Calculated properties

Crystal & Case & Theory & Remark & Peak electron-impact total ionization cross section (TICS) [Å²] \\
\hline
gaseous CdCl2 & name: cadmium dichloride & binary-encounter-Bethe (BEB) theory on Hartree-Fock orbitals with an ωB97M-V threshold & this method missed its lab check & 10.2 \\
gaseous TeCl(SMe) & name: chloro(methanethiolato)tellurium & binary-encounter-Bethe (BEB) theory on G0W0 levels//ωB97X-D3(BJ) & this method missed its lab check & 16.1 \\